Simulation summary

With MACE-MPA-0 (machine-learned potential), we obtain for orthorhombic MgInAlO$_4$ (Imma, No. 74) a formation energy of -2.51 eV/atom.
Calculations on tetragonal Hf$_2$NbAs (P4/mmm, No. 123) with SCAN+rVV10 yield a formation energy of -0.52 eV/atom.
With DFT-PBEsol, we obtain for triclinic Cu$_2$ScInS$_3$Te (P1, No. 1) a formation energy of -0.73 eV/atom.
Calculations on cubic Ti$_2$TaGe (Fm-3m, No. 225) with DFT-r2SCAN yield a formation energy of -0.27 eV/atom.
Calculations on tetragonal LaPd$_2$Au$_4$ (I4/mmm, No. 139) with DFT-HSE06 (remark: doubtful: it includes the strain energy of another functional's geometry) yield a formation energy of -0.57 eV/atom.
With DFT-PBEsol, we obtain for monoclinic La$_4$Ni$_3$PtSi$_4$ (C2, No. 5) a formation energy of -0.84 eV/atom.
Calculations on trigonal CdZn$_2$O$_3$ (P3m1, No. 156) with DFT-HSE06 yield a formation energy of -1.31 eV/atom.
Calculations on InGaS2Se (Cmc21) with r²SCAN+rVV10 yield a formation energy of -0.82 eV/atom.
With DFT-HSE06, we obtain for BaSr3Cl4I4 (I4mm) a formation energy of -2.28 eV/atom.
With DFT-PBEsol, we obtain for tetragonal Hf$_2$PdCu$_2$ (I4/mmm, No. 139) a formation energy of -0.30 eV/atom.
With MACE-MPA-0 (machine-learned potential), we obtain for tetragonal Cu$_2$Rh$_3$Al$_5$ (P4/mmm, No. 123) a formation energy of -0.74 eV/atom.
With DFT-PBEsol, we obtain for rhombohedral MgBe$_3$S$_2$Te$_2$ (R3m, No. 160) a formation energy of -0.62 eV/atom.